Computed values

| Crystal | Space group | Functional | Result |
|---|---|---|---|
| C$_{17}$H$_{14}$ClIO$_2$S | P-1 | r2SCAN+rVV10 | occupation n_2p per C atom 2.8; normalized first moment of the occupied C 2p projected density of states about the VBM -5.04 eV; occupation n_1s per H atom 0.7; normalized first moment of the occupied H 1s projected density of states about the VBM -5.59 eV; occupation n_2p per O atom 4.4; normalized first moment of the occupied O 2p projected density of states about the VBM -4.25 eV |
| PtIr$_2$RhLa$_6$ | R3 | r2SCAN | density of states at the Fermi level 0.65 per eV per atom |
| AlGaRh$_2$Mg$_4$ | P-6m2 | r2SCAN | 450 nm reflectance 55 %; 550 nm reflectance 55 %; 633 nm reflectance 51 %; 650 nm reflectance 52 % |
| In$_2$PbCl$_4$ | Pbam | r2SCAN+rVV10 | valence-band separation E$_{v1}$ − E$_{v2}$ 0.20 eV |
| Th2Ni17-type Zn$_{17}$Gd$_2$ | - | r2SCAN | occupation n_5d per Gd atom 3.2; E$_F$-referenced center of mass of the occupied Gd 5d partial DOS -2.16 eV; occupation n_4f per Gd atom 7.0; E$_F$-referenced center of mass of the occupied Gd 4f partial DOS -5.49 eV; occupation n_3d per Zn atom 10; E$_F$-referenced center of mass of the occupied Zn 3d partial DOS -7.76 eV |
| Pd$_3$NiNa$_3$O$_8$ | C2/m | r2SCAN+U | heat of formation -1.10 eV atom⁻¹ |
| Al4 Pt1 Rh1 Sc2 | Amm2 | r2SCAN | ε″ (interband, 3 eV) 12; ε″ (interband, 5 eV) 9.4 |
| C$_7$H$_7$N$_2$O$_8$Pr | P-1 | r2SCAN+rVV10 | elastic stiffness constant C$_{11}$ 37.4 GPa; elastic stiffness constant C$_{12}$ 25.8 GPa; elastic stiffness constant C$_{13}$ 23.4 GPa; elastic stiffness constant C$_{22}$ 55.9 GPa; elastic stiffness constant C$_{23}$ 24.0 GPa; elastic stiffness constant C$_{33}$ 70.3 GPa |
| RuTl$_3$Br$_2$F$_6$ | C2/m | r2SCAN | average volume per atom 24.8 Å³ per atom |
| V$_3$CrO$_{10}$ | P-4m2 | HSE06 | calculated E$_{gap}$ 0.41 eV |
| Pt$_6$RhMg$_5$ | Immm | r2SCAN | incompressibility 156 GPa |
| Mg3Se2S | Immm | r2SCAN | occupation n_4p per Se atom 5.4; normalized first moment of the occupied Se 4p projected density of states about the VBM -2.07 eV; occupation n_3p per S atom 5.5; normalized first moment of the occupied S 3p projected density of states about the VBM -2.43 eV |
| Sc$_7$NiI$_{12}$ | R-3 | HSE06 | largest magnitude of the magnetisation integrated over one Sc-centred atomic sphere 0.61 μB |
| Cu2(AsO4)Cl | P21/m | r2SCAN | K/G 2.32; longitudinal sound velocity 5.01 km/s; transverse acoustic velocity 2.62 km/s; average speed of sound 2.93 km/s; Debye temp. 361 K; minimum lattice thermal conductivity 0.98 W/mK |
| AlIrNiY$_2$ | Imm2 | r2SCAN | electric field gradient V$_{zz}$ at Y -6.84 ×10²¹ V/m²; electric field gradient asymmetry η at the yttrium nucleus 0.80; electric field gradient V$_{zz}$ at Ni 5.56 ×10²¹ V/m²; electric field gradient asymmetry η at the nickel nucleus 0.77; magnitude of e²qQ/h at the Ni site 21.8 MHz; highest-frequency Ni NQR line 11.9 MHz |
| C$_5$HN$_7$ | P2$_1$/c | HSE06 | calculated E$_{gap}$ 3.69 eV |
| CrMoNb$_6$ | I4/mmm | r2SCAN | real part ε$_1$ of the complex permittivity for 633 nm light -2.2; dielectric loss factor ε″ at 633 nm wavelength 25 |
| CoSrSbO$_5$ | C2/c | r2SCAN+U | average Bader volume per Sr atom 16.6 Å^3; average Bader volume per Co atom 9.9 Å^3; average Bader volume per Sb atom 8.9 Å^3; average Bader volume per O atom 14.4 Å^3 |
| Nd2Zn5Sn | Cmcm | r2SCAN | 450 nm reflectance 53 %; 550 nm reflectance 49 %; 633 nm reflectance 51 %; 650 nm reflectance 53 % |
| Zn$_2$PbTl$_3$F$_9$ | P-3m1 | r2SCAN | energy above the hull (EAH) 26 meV per atom; atomisation energy per atom 3.63 eV atom⁻¹; crystal density 7.63 g/cm^3; formation energy with SOC -2.240 eV atom⁻¹ |
| InCuIrMg | F-43m | r2SCAN | calculated SOC-corrected band gap 0.00 eV |
| BaCaIn2Cl6 | R3 | r2SCAN+SOC | spin-splitting energy ΔE (VB) 0.00 meV; conduction-band spin splitting 38 meV; conduction-band spin-splitting coefficient α 0.25 eV Å |
| PtGdSi | I4$_1$md | r2SCAN | density of states at the Fermi level 0.52 per eV per atom |
| Pd$_4$Mg | I4/m | r2SCAN | ε″ (interband, 3 eV) 11; ε″ (interband, 5 eV) 5.6 |